{"formula": "gaseous SiF3I", "case": "name: trifluoroiodosilane", "xc": "binary-encounter-Bethe (BEB) theory on Hartree-Fock orbitals with an ωB97M-V threshold", "remark": "not checked against measurements", "maximum total electron-impact ionization cross section [Å²]": 9.19, "incident electron energy at maximum ionization cross section [eV]": 82}
{"formula": "gaseous GeMe3(dmae)", "case": "name: (2-dimethylaminoethoxy)trimethylgermane", "xc": "binary-encounter-Bethe (BEB) theory on Hartree-Fock orbitals with an ωB97M-V threshold", "remark": "not checked against measurements", "maximum total electron-impact ionization cross section [Å²]": 26.0, "incident electron energy at maximum ionization cross section [eV]": 76}